| formula | system | method | remark | ΔBE_final(O 1s) vs. substrate peak [eV] |
|---|---|---|---|---|
| hydroxylated wurtzite ZnO(0001) (5.6 bridging OH/nm²) | surface O atom (bonded to H and 2 Zn; donating an H bond to O; 0.1 Å above the adsorbate-free surface's top heavy atom) beside the adsorbed product of the step O-H* + Ga(NMe2)3 → O-Ga(NMe2)2* + HNMe2, coverage 0.92 per nm² | r²SCAN ΔSCF on r²SCAN+rVV10 geometries | its lab check passed, but had no case like this; the slab has an unscreened polarization field; the product may have lower forms; less sure, as electrons probably drifted into a level that the hole pulls down | 0.81 |